Simulation summary

magnesium sulfate (space group Pnma) (at 600 K) was studied in r2SCAN, where its phonon thermal conductivity (κph) equals 2.9 W/m·K, its lattice contribution to thermal conductivity in the isotopically pure limit equals 2.9 W/m·K, its κ_lat (grain size 100 nm) equals 2.4 W/m·K, its phonon thermal diffusivity Dph equals 0.95 mm²/s, its constant-volume heat capacity equals 3.02 MJ/(m³ K) and its heat-capacity-weighted mean anharmonic linewidth relative to frequency (%) equals 4.5.
titanium monosulfide (space group P6_3/mmc) (at 600 K) was studied in r2SCAN (remark: metallic, and in good metals electrons carry most of the heat; by r2SCAN, their part is 14 W/(m K) at 300 K; the lattice part leaves out scattering by electrons, so may be too high), where its phonon thermal conductivity (κph) equals 12 W/m·K, its lattice contribution to thermal conductivity in the isotopically pure limit equals 12 W/m·K, its κ_lat (grain size 100 nm) equals 8.3 W/m·K, its phonon thermal diffusivity Dph equals 4.3 mm²/s, its constant-volume heat capacity equals 2.70 MJ/(m³ K) and its heat-capacity-weighted mean anharmonic linewidth relative to frequency (%) equals 1.4.
Within r2SCAN, vanadium antimonate (space group P2_1/c) (at 600 K) is found to have a phonon thermal conductivity (κph) of 13 W/m·K, a lattice contribution to thermal conductivity in the isotopically pure limit of 13 W/m·K, a κ_lat (grain size 100 nm) of 8.6 W/m·K, a phonon thermal diffusivity Dph of 3.7 mm²/s, a constant-volume heat capacity of 3.44 MJ/(m³ K) and a heat-capacity-weighted mean anharmonic linewidth relative to frequency (%) of 1.8.
Within r2SCAN, KAuO (space group I4/mmm) (at 300 K) is found to have a phonon thermal conductivity (κph) of 2.2 W/m·K, a lattice contribution to thermal conductivity in the isotopically pure limit of 2.2 W/m·K, a κ_lat (grain size 100 nm) of 1.5 W/m·K, a phonon thermal diffusivity Dph of 1.3 mm²/s, a constant-volume heat capacity of 1.69 MJ/(m³ K) and a heat-capacity-weighted mean anharmonic linewidth relative to frequency (%) of 3.2.
Sr4SeS3 (space group P4/mmm) (at 300 K) was studied in r2SCAN+rVV10, where its phonon thermal conductivity (κph) equals 9.0 W/m·K, its lattice contribution to thermal conductivity in the isotopically pure limit equals 9.1 W/m·K, its κ_lat (grain size 100 nm) equals 5.2 W/m·K, its phonon thermal diffusivity Dph equals 6.4 mm²/s, its constant-volume heat capacity equals 1.41 MJ/(m³ K) and its heat-capacity-weighted mean anharmonic linewidth relative to frequency (%) equals 1.1.
Li4WO5 (space group P-1) (at 300 K) was studied in r2SCAN, where its κL,a equals 2.7 W/m·K, its lattice contribution to the b-axis thermal conductivity equals 2.1 W/m·K and its κL along c equals 2.3 W/m·K.
Within r2SCAN, AgZn2GaSe4 (space group Pm) (at 300 K) is found to have a κL,a of 1.1 W/m·K, a lattice contribution to the b-axis thermal conductivity of 2.0 W/m·K and a κL along c of 1.4 W/m·K.
Within r2SCAN, RbYO2 (space group R-3m) (at 600 K) is found to have a κL,a of 4.1 W/m·K, a lattice contribution to the b-axis thermal conductivity of 4.1 W/m·K and a κL along c of 2.2 W/m·K.
zinc orthostannate (space group Cmmm) (at 300 K) was studied in r2SCAN, where its phonon thermal conductivity (κph) equals 13 W/m·K, its lattice contribution to thermal conductivity in the isotopically pure limit equals 13 W/m·K, its κ_lat (grain size 100 nm) equals 8.1 W/m·K, its phonon thermal diffusivity Dph equals 4.7 mm²/s, its constant-volume heat capacity equals 2.77 MJ/(m³ K) and its heat-capacity-weighted mean anharmonic linewidth relative to frequency (%) equals 2.4.
Within r2SCAN+U+rVV10, Tl2Mn3Cl8 (space group C2/m) (at 300 K) is found to have a κL,a of 0.56 W/m·K, a lattice contribution to the b-axis thermal conductivity of 0.62 W/m·K and a κL along c of 0.80 W/m·K.
Within r2SCAN+U, CuFe5O8 (space group F-43m) (at 300 K) is found to have a phonon thermal conductivity (κph) of 8.7 W/m·K, a lattice contribution to thermal conductivity in the isotopically pure limit of 8.7 W/m·K, a κ_lat (grain size 100 nm) of 4.6 W/m·K, a phonon thermal diffusivity Dph of 2.9 mm²/s, a constant-volume heat capacity of 3.04 MJ/(m³ K) and a heat-capacity-weighted mean anharmonic linewidth relative to frequency (%) of 2.2.
Within r2SCAN, HfZr2Ni4Bi2Sb2 (space group I-42m) (at 600 K) is found to have a phonon thermal conductivity (κph) of 3.3 W/m·K, a lattice contribution to thermal conductivity in the isotopically pure limit of 3.3 W/m·K, a κ_lat (grain size 100 nm) of 2.4 W/m·K, a phonon thermal diffusivity Dph of 1.7 mm²/s, a constant-volume heat capacity of 1.98 MJ/(m³ K) and a heat-capacity-weighted mean anharmonic linewidth relative to frequency (%) of 1.4.
AgIn2AsS2 (space group I-4m2) (at 300 K) was studied in r2SCAN+rVV10, where its phonon thermal conductivity (κph) equals 1.4 W/m·K, its lattice contribution to thermal conductivity in the isotopically pure limit equals 1.4 W/m·K, its κ_lat (grain size 100 nm) equals 1.1 W/m·K, its phonon thermal diffusivity Dph equals 0.93 mm²/s, its constant-volume heat capacity equals 1.52 MJ/(m³ K) and its heat-capacity-weighted mean anharmonic linewidth relative to frequency (%) equals 3.2.
Within r2SCAN+U, V2SiO4 (space group Pnma) (at 600 K) is found to have a phonon thermal conductivity (κph) of 9.0 W/m·K, a lattice contribution to thermal conductivity in the isotopically pure limit of 9.0 W/m·K, a κ_lat (grain size 100 nm) of 6.2 W/m·K, a phonon thermal diffusivity Dph of 2.7 mm²/s, a constant-volume heat capacity of 3.34 MJ/(m³ K) and a heat-capacity-weighted mean anharmonic linewidth relative to frequency (%) of 1.7.
Within r2SCAN, sodium niobate (space group R3c) (at 300 K) is found to have a phonon thermal conductivity (κph) of 3.8 W/m·K, a lattice contribution to thermal conductivity in the isotopically pure limit of 3.8 W/m·K, a κ_lat (grain size 100 nm) of 3.3 W/m·K, a phonon thermal diffusivity Dph of 1.4 mm²/s, a constant-volume heat capacity of 2.73 MJ/(m³ K) and a heat-capacity-weighted mean anharmonic linewidth relative to frequency (%) of 3.2.
nickel tetrachloroaluminate (space group C2/c) (at 300 K) was studied in r2SCAN+U+rVV10, where its phonon thermal conductivity (κph) equals 0.89 W/m·K, its lattice contribution to thermal conductivity in the isotopically pure limit equals 0.90 W/m·K, its κ_lat (grain size 100 nm) equals 0.78 W/m·K, its phonon thermal diffusivity Dph equals 0.59 mm²/s, its constant-volume heat capacity equals 1.51 MJ/(m³ K) and its heat-capacity-weighted mean anharmonic linewidth relative to frequency (%) equals 3.1.
AgTaWO6 (space group R3) (at 300 K) was studied in r2SCAN, where its phonon thermal conductivity (κph) equals 4.6 W/m·K, its lattice contribution to thermal conductivity in the isotopically pure limit equals 4.6 W/m·K, its κ_lat (grain size 100 nm) equals 4.1 W/m·K, its phonon thermal diffusivity Dph equals 1.8 mm²/s, its constant-volume heat capacity equals 2.51 MJ/(m³ K) and its heat-capacity-weighted mean anharmonic linewidth relative to frequency (%) equals 3.0.
Within r2SCAN, CuPdTeO6 (space group C2/c) (at 600 K) is found to have a phonon thermal conductivity (κph) of 5.0 W/m·K, a lattice contribution to thermal conductivity in the isotopically pure limit of 5.1 W/m·K, a κ_lat (grain size 100 nm) of 4.0 W/m·K, a phonon thermal diffusivity Dph of 1.5 mm²/s, a constant-volume heat capacity of 3.40 MJ/(m³ K) and a heat-capacity-weighted mean anharmonic linewidth relative to frequency (%) of 2.2.
beta-gallium oxide (space group C2/m) (at 300 K) was studied in r2SCAN, where its phonon thermal conductivity (κph) equals 17 W/m·K, its lattice contribution to thermal conductivity in the isotopically pure limit equals 18 W/m·K, its κ_lat (grain size 100 nm) equals 9.8 W/m·K, its phonon thermal diffusivity Dph equals 6.0 mm²/s, its constant-volume heat capacity equals 2.89 MJ/(m³ K) and its heat-capacity-weighted mean anharmonic linewidth relative to frequency (%) equals 1.3. Experiment gives it a thermal conductivity of 0.2 W/(cm K) (β).
BaCo3(P2O7)2 (space group P2_1/c) (at 600 K) was studied in r2SCAN+U, where its κL,a equals 1.7 W/m·K, its lattice contribution to the b-axis thermal conductivity equals 1.3 W/m·K and its κL along c equals 1.6 W/m·K.
Within r2SCAN, Ba3Ga2Ge4O14 (space group P321) (at 600 K) is found to have a phonon thermal conductivity (κph) of 2.2 W/m·K, a lattice contribution to thermal conductivity in the isotopically pure limit of 2.3 W/m·K, a κ_lat (grain size 100 nm) of 1.8 W/m·K, a phonon thermal diffusivity Dph of 0.82 mm²/s, a constant-volume heat capacity of 2.72 MJ/(m³ K) and a heat-capacity-weighted mean anharmonic linewidth relative to frequency (%) of 4.1.
Within r2SCAN, AlVO4 (space group C2/m) (at 300 K) is found to have a phonon thermal conductivity (κph) of 15 W/m·K, a lattice contribution to thermal conductivity in the isotopically pure limit of 15 W/m·K, a κ_lat (grain size 100 nm) of 8.7 W/m·K, a phonon thermal diffusivity Dph of 5.6 mm²/s, a constant-volume heat capacity of 2.66 MJ/(m³ K) and a heat-capacity-weighted mean anharmonic linewidth relative to frequency (%) of 1.5.
Within r2SCAN, KNaZnO2 (space group C2/c) (at 300 K) is found to have a phonon thermal conductivity (κph) of 1.6 W/m·K, a lattice contribution to thermal conductivity in the isotopically pure limit of 1.6 W/m·K, a κ_lat (grain size 100 nm) of 1.5 W/m·K, a phonon thermal diffusivity Dph of 0.67 mm²/s, a constant-volume heat capacity of 2.41 MJ/(m³ K) and a heat-capacity-weighted mean anharmonic linewidth relative to frequency (%) of 6.2.
Within r2SCAN+rVV10, TlAgThSe3 (space group Cmcm) (at 300 K) is found to have a phonon thermal conductivity (κph) of 0.57 W/m·K, a lattice contribution to thermal conductivity in the isotopically pure limit of 0.57 W/m·K, a κ_lat (grain size 100 nm) of 0.52 W/m·K, a phonon thermal diffusivity Dph of 0.39 mm²/s, a constant-volume heat capacity of 1.45 MJ/(m³ K) and a heat-capacity-weighted mean anharmonic linewidth relative to frequency (%) of 4.6.
Within r2SCAN, YZnAsO (space group R-3m) (at 300 K) is found to have a phonon thermal conductivity (κph) of 5.4 W/m·K, a lattice contribution to thermal conductivity in the isotopically pure limit of 5.4 W/m·K, a κ_lat (grain size 100 nm) of 3.4 W/m·K, a phonon thermal diffusivity Dph of 2.5 mm²/s, a constant-volume heat capacity of 2.15 MJ/(m³ K) and a heat-capacity-weighted mean anharmonic linewidth relative to frequency (%) of 2.7.
Y3AgO6 (space group P-1) (at 600 K) was studied in r2SCAN, where its κL,a equals 4.7 W/m·K, its lattice contribution to the b-axis thermal conductivity equals 5.6 W/m·K and its κL along c equals 4.2 W/m·K.
Within r2SCAN, IrSbTe (space group P2_13) (at 300 K) is found to have a phonon thermal conductivity (κph) of 18 W/m·K, a lattice contribution to thermal conductivity in the isotopically pure limit of 18 W/m·K, a κ_lat (grain size 100 nm) of 9.1 W/m·K, a phonon thermal diffusivity Dph of 10 mm²/s, a constant-volume heat capacity of 1.77 MJ/(m³ K) and a heat-capacity-weighted mean anharmonic linewidth relative to frequency (%) of 0.17.
GdBiO4 (space group P2_1/c) (at 600 K) was studied in r2SCAN, where its phonon thermal conductivity (κph) equals 1.7 W/m·K, its lattice contribution to thermal conductivity in the isotopically pure limit equals 1.7 W/m·K, its κ_lat (grain size 100 nm) equals 1.5 W/m·K, its phonon thermal diffusivity Dph equals 0.59 mm²/s, its constant-volume heat capacity equals 2.83 MJ/(m³ K) and its heat-capacity-weighted mean anharmonic linewidth relative to frequency (%) equals 5.2.
Within r2SCAN+U, La2AlCrO6 (space group C2/m) (at 300 K) is found to have a phonon thermal conductivity (κph) of 5.4 W/m·K, a lattice contribution to thermal conductivity in the isotopically pure limit of 5.4 W/m·K, a κ_lat (grain size 100 nm) of 4.3 W/m·K, a phonon thermal diffusivity Dph of 1.9 mm²/s, a constant-volume heat capacity of 2.81 MJ/(m³ K) and a heat-capacity-weighted mean anharmonic linewidth relative to frequency (%) of 2.7.
SrMgP3O2N5 (space group P2_1/c) (at 600 K) was studied in r2SCAN, where its phonon thermal conductivity (κph) equals 2.5 W/m·K, its lattice contribution to thermal conductivity in the isotopically pure limit equals 2.5 W/m·K, its κ_lat (grain size 100 nm) equals 2.1 W/m·K, its phonon thermal diffusivity Dph equals 0.83 mm²/s, its constant-volume heat capacity equals 2.97 MJ/(m³ K) and its heat-capacity-weighted mean anharmonic linewidth relative to frequency (%) equals 2.9.
Within r2SCAN, ScSbO4 (space group Cmmm) (at 300 K) is found to have a phonon thermal conductivity (κph) of 35 W/m·K, a lattice contribution to thermal conductivity in the isotopically pure limit of 35 W/m·K, a κ_lat (grain size 100 nm) of 19 W/m·K, a phonon thermal diffusivity Dph of 14 mm²/s, a constant-volume heat capacity of 2.57 MJ/(m³ K) and a heat-capacity-weighted mean anharmonic linewidth relative to frequency (%) of 0.94.
BaZrWO6 (space group P-31c) (at 300 K) was studied in r2SCAN, where its phonon thermal conductivity (κph) equals 2.3 W/m·K, its lattice contribution to thermal conductivity in the isotopically pure limit equals 2.3 W/m·K, its κ_lat (grain size 100 nm) equals 1.9 W/m·K, its phonon thermal diffusivity Dph equals 1.1 mm²/s, its constant-volume heat capacity equals 2.00 MJ/(m³ K) and its heat-capacity-weighted mean anharmonic linewidth relative to frequency (%) equals 3.4.